First-principles data

The (11-20) surface of CuAl (R-3m) (5.5 Å film) was studied in DFT-PBEsol, where its work function Φ equals 4.1 eV. A 2D slab of BiInSe2Te (No. 160) (2-layer stack) was studied in PBE+D3(BJ) (remark: doubtful), where its electron affinity χ equals 5.0 eV.